Within WC, KIn2Cu3P2 (space group R-3m) (remark: doubtful: it includes the strain energy of another functional's geometry) is found to have a heat of formation of -0.03 eV atom⁻¹.
CaCu$_2$SeS (space group C2/m, No. 12) was studied in r2SCAN+rVV10, where its heat of formation equals -1.06 eV atom⁻¹.